MgCd3Te4 in P-43m, interstitial I / r2SCAN+rVV10 / interstitial iodine binding energy -1.94 eV / relaxation volume Ω$_{rel}$ of an interstitial iodine atom 39.9 Å3 / net spin moment change of the simulation cell after inserting one iodine atom 1 μ_B